Within MACE-MPA-0+D3(BJ) (machine-learned potential), gamma-gallium(II) selenide (R3m) (+1.5% biaxial strain parallel to (0001)) is found to have a ΔE vs. the undeformed cell of 3.586 meV per atom and a mean in-plane normal stress in the tension-positive convention of 1.513 GPa. Within DFT (LDA), the tin hafnium oxide SnHf3O8 (P3m1) ((0001)-plane biaxial strain: +1.6%, cell clamped out of plane) (remark: doubtful) is found to have a ΔE vs. the undeformed cell of 8.260 meV per atom. NaLiAsPN4 (I-4) (+1.5% [001] uniaxial strain) was studied in DFT-PBEsol, where its ΔE vs. the undeformed cell equals 0.522 meV per atom and its applied uniaxial stress (σ > 0 for tension) equals 1.134 GPa. Within MACE-MPA-0 (machine-learned potential), the Mo-Ir-Pt-Ag compound Mo4IrPt2Ag (Pmm2) (+1.5% biaxial strain parallel to (001)) is found to have a ΔE vs. the undeformed cell of 10.56 meV per atom and a mean in-plane normal stress in the tension-positive convention of 7.038 GPa. the tantalum molybdenum zinc germanide Ta3Mo3ZnGe (R3) (ε = +2.4% along [0001], all other strain components zero) was studied in PET-OMAD-S (machine-learned potential), where its ΔE vs. the undeformed cell equals 8.292 meV per atom and its applied uniaxial stress (σ > 0 for tension) equals 6.933 GPa. Within DFT-PBEsol, Hf5Co4Ni (P4/mmm) (+3% biaxial strain in the (001) plane) (remark: doubtful) is found to have a ΔE vs. the undeformed cell of 22.15 meV per atom. ZrGeTe4 (Cmc21) (+1.5% shear, axes [100] and [001]) was studied in DFT (LDA), where its ΔE vs. the undeformed cell equals 0.416 meV per atom and its τ equals 0.313 GPa. Within MACE-MPA-0 (machine-learned potential), the Ti-Nb-Co-Cu compound Ti2NbCo8Cu (Pmm2) (+2% biaxial strain parallel to (001)) is found to have a ΔE vs. the undeformed cell of 7.255 meV per atom and a mean in-plane normal stress in the tension-positive convention of 4.586 GPa. Zn4SnSiO8 (F-43m) (+1.2% shear, axes [110] and [001]) was studied in rigid-ion Morse (force field), where its ΔE vs. the undeformed cell equals 0.387 meV per atom and its τ equals 0.982 GPa. Within r2SCAN+rVV10, the lead silicide Pb3Si5 (Pmm2) (+2% biaxial strain parallel to (001)) (remark: doubtful) is found to have a ΔE vs. the undeformed cell of 5.295 meV per atom. L21 LuAu2In (-1.5% biaxial strain parallel to (001)) was studied in SevenNet-l3i5 (machine-learned potential), where its ΔE vs. the undeformed cell equals 2.004 meV per atom and its mean in-plane normal stress in the tension-positive convention equals -0.999 GPa. Within GFN1-xTB (tight binding), the cobalt nickel silicide Co3Ni2Si10 (I4/mmm) (-2.4% biaxial strain parallel to (110)) is found to have a ΔE vs. the undeformed cell of 3.583 meV per atom and a mean in-plane normal stress in the tension-positive convention of -2.011 GPa. Within DFT-PBE, SrPbHfTiO6 (I-4) (-2% biaxial strain in the (100) plane) is found to have a ΔE vs. the undeformed cell of 11.06 meV per atom and a mean in-plane normal stress in the tension-positive convention of -6.972 GPa. Within DFT-PBE, wurtzite cadmium(II) sulfide (P63mc) (+0.75% biaxial strain parallel to (0001)) is found to have a ΔE vs. the undeformed cell of 0.816 meV per atom and a mean in-plane normal stress in the tension-positive convention of 0.710 GPa. the Nb-Mo-Al compound NbMoAl10 (R-3) (ε = -3% along [0001], all other strain components zero) was studied in PET-OMat-S (machine-learned potential), where its ΔE vs. the undeformed cell equals 11.49 meV per atom and its applied uniaxial stress (σ > 0 for tension) equals -7.996 GPa. Within SevenNet-l3i5 (machine-learned potential), InGaPAs (P3m1) (+3% biaxial strain in the (0001) plane, other dimensions held) is found to have a ΔE vs. the undeformed cell of 17.91 meV per atom and a mean in-plane normal stress in the tension-positive convention of 3.548 GPa. SnSi4C5 (Imm2) ((001)-plane biaxial strain: -4.5%, cell clamped out of plane) was studied in DFT-PBE (remark: doubtful), where its ΔE vs. the undeformed cell equals 73.75 meV per atom. Within DFT-PBE, the yttrium scandium indium nitride YSc2InN4 (R3m) (+1.5% biaxial strain parallel to (0001)) is found to have a ΔE vs. the undeformed cell of 7.023 meV per atom and a mean in-plane normal stress in the tension-positive convention of 5.804 GPa. Within PET-OMat-S (machine-learned potential), full-Heusler NbFe2Al (Fm-3m) (+0.75% biaxial strain parallel to (001)) is found to have a ΔE vs. the undeformed cell of 1.972 meV per atom and a mean in-plane normal stress in the tension-positive convention of 3.214 GPa. MgInAlO4 (R3m) (-2.4% uniaxial strain along [0001]) was studied in SevenNet-l3i5 (machine-learned potential), where its ΔE vs. the undeformed cell equals 3.926 meV per atom and its applied uniaxial stress (σ > 0 for tension) equals -4.514 GPa. Ti2HfCN2 (I4mm) ((001)-plane biaxial strain: +2.4%, cell clamped out of plane) was studied in PET-MAD-S 1.6 (machine-learned potential), where its ΔE vs. the undeformed cell equals 22.85 meV per atom and its mean in-plane normal stress in the tension-positive convention equals 13.45 GPa. Within PET-MAD-S 1.6 (machine-learned potential), NaCl-type rubidium hydride (+1.5% biaxial strain parallel to (001)) is found to have a ΔE vs. the undeformed cell of 1.263 meV per atom and a mean in-plane normal stress in the tension-positive convention of 0.480 GPa. Ga (Cmce) (+1% biaxial strain in the (100) plane) was studied in SevenNet-0 (machine-learned potential) (remark: doubtful: it relaxed to a cell whose proportions differ from the given one's by over 8%), where its ΔE vs. the undeformed cell equals 0.357 meV per atom and its mean in-plane normal stress in the tension-positive convention equals 0.302 GPa. wurtzite GaN (P63mc) (+1% biaxial strain in the (0001) plane) was studied in RPBE+D3, where its ΔE vs. the undeformed cell equals 2.642 meV per atom and its mean in-plane normal stress in the tension-positive convention equals 3.805 GPa. Within DFT-PBE, the magnesium cadmium zinc oxide Mg3CdZn4O8 (Pm) (-1.5% biaxial strain parallel to (001)) is found to have a ΔE vs. the undeformed cell of 3.507 meV per atom and a mean in-plane normal stress in the tension-positive convention of -2.874 GPa. Within DFT-PBE, hexagonal InGaO3 (P63/mmc) (+3% uniaxial strain along [0001], other dimensions held) is found to have a ΔE vs. the undeformed cell of 8.077 meV per atom and an applied uniaxial stress (σ > 0 for tension) of 6.997 GPa. the lead hafnium zirconium oxide Pb2HfZrO6 (R3m) (-1.2% biaxial strain parallel to (11-20)) was studied in SevenNet-l3i5+D3(BJ) (machine-learned potential), where its ΔE vs. the undeformed cell equals 3.014 meV per atom and its mean in-plane normal stress in the tension-positive convention equals -2.802 GPa. GeSiN2O (P21) (-1% uniaxial strain along [010]) was studied in PET-OMAD-S (machine-learned potential), where its ΔE vs. the undeformed cell equals 0.951 meV per atom and its applied uniaxial stress (σ > 0 for tension) equals -2.434 GPa. Within MACE-MPA-0 (machine-learned potential), BiSbO4 (bismuth antimonate) (Cmmm) (-1.6% biaxial strain parallel to (001)) is found to have a ΔE vs. the undeformed cell of 5.784 meV per atom and a mean in-plane normal stress in the tension-positive convention of -3.967 GPa. Within PET-MAD-S 1.6 (machine-learned potential), a 2D sheet of tungsten molybdenum oxide WMo3O12 (isotropic in-plane strain of +1%) is found to have a ΔE vs. the undeformed cell of 1.628 meV per atom and a mean normal membrane stress (tension positive) of 1.504 N/m. Within DFT-PBE, SnSiGe2 (I-42d) (-1% uniaxial strain along [001]) is found to have a ΔE vs. the undeformed cell of 0.652 meV per atom and an applied uniaxial stress (σ > 0 for tension) of -0.759 GPa. Within PET-OMAD-S (machine-learned potential), the barium lanthanum tantalum oxide Ba2LaTaO6 (R-3) (+1.5% biaxial strain parallel to (0001)) is found to have a ΔE vs. the undeformed cell of 4.865 meV per atom and a mean in-plane normal stress in the tension-positive convention of 3.238 GPa.